Calculated properties

With DD-RSH-CAM, we obtain for interstitial boron in cristobalite-like germanium diselenide [I-42d, No. 122] a distance between B and its nearest neighbor Se in the +3 charge state of 2.14 Å, a distance between B and its nearest neighbor Se in the 0 charge state of 1.90 Å and a distance between B and its nearest neighbor Se in the -1 charge state of 1.90 Å.
With DFT-r2SCAN, we obtain for a Zn atom (bonded to 4 O; 2.77 Å from the defect) at interstitial H (charge -1; as H on metal; nearest metals Zn at 1.7 Å, Zn at 1.7 Å, Zn at 2.8 Å, Ga at 2.8 Å and Zn at 3.1 Å) in Ga-Zn-O in the amorphous phase (Ga:Zn at. ratio 1:2) (remark: not checked against measurements; a learned potential made the glass; usually not the lowest form at this charge; without the cell's charged background, about 0.2 eV higher per unit of positive charge; with the core hole its sign may differ) an initial-state Zn 1s binding energy relative to the average for zinc in the defect-free film of -0.24 eV and a Zn 1s BE shift (initial state only, same atom, defective minus pristine) of -0.20 eV.
Calculations on the [Fe(H2O)6]³⁺ complex in water (octahedral, S = 5/2) with ωB97M-V/SMD//B3LYP-D4 with no outer waters yield an orbital energy of the HOMO of -12.939 eV, an E(LUMO) (may correspond to a diffuse state) of -2.692 eV, a gas-to-solution transfer energy (continuum solvent model) of -1959.8 kJ mol⁻¹ and a dipole moment about the center of mass of 3.85 D.
Calculations on an O atom (bonded to 3 In and 1 Ga; to 3 In without the defect; 2.45 Å from the defect) at an O vacancy (charge +2; the missing O was bonded to 1 In, 1 Ga and 1 Zn; nearest metals Ga at 2.1 Å, In at 2.5 Å, Zn at 2.5 Å, In at 3.3 Å and Ga at 3.4 Å) in amorphous InGaZnO4 with a low mass density of 4.75 g cm⁻³ with LAK on r2SCAN geometries (remark: such values missed their lab check; a learned potential made the glass) yield a NQCC C_Q for ¹⁷O of 2.22 MHz.
Calculations on zinc blende Zn0.67Mg0.33O doped with 8.33% Sr on the cation sites (fully relaxed, single Zn28Mg16Sr4O48 SQS) with r2SCAN+rVV10 (remark: not checked against measurements) yield an energy above the wurtzite phase of 25.7 meV per formula unit.
With DFT-HSE06, we obtain for barium-doped Hf0.25Zr0.75O2, monoclinic P21/c polymorph, 6.25% cation-site substitution, 3.12% of O sites vacant as compensation (fully relaxed, single Zr23Hf7Ba2O62 SQS) a mean static dielectric constant at fixed strain of 19.6, an ε_min^S (static, smallest principal value) of 16.7, an intermediate principal clamped static permittivity ε^S of 21.0 and a maximum principal static dielectric constant, strain-clamped of 21.1.
Calculations on HF2⁻-mediated Si–Si scission of Si(GeH3)(SiH3)(OH)-SiH3 (a cluster representing SiGe) in aqueous medium (extra explicit waters: 3, etchant: 1 M, mechanism: associative) with B3LYP-D4/C-PCM (remark: this method missed its lab check; rough, as its top isn't a saddle) yield a free energy difference at 25 °C between the two points that fix the ωB97M-V barrier (upper minus lower) of 95.3 kJ mol⁻¹.
With DFT-r2SCAN, we obtain for the 36 In atoms in amorphous In-Ga-Zn oxide (In:Ga:Zn = 3:1:2) (defect-free, quenched sample 2) (remark: not checked against measurements; a learned potential made the glass) a standard deviation of the initial-state In 1s core-level shift across atoms of 0.32 eV, a lowest In 1s core-electron binding energy (CEBE) shift from the site average in the initial-state picture of -0.49 eV and a most positive initial-state In 1s chemical shift from the average binding energy of these indium atoms of 0.88 eV.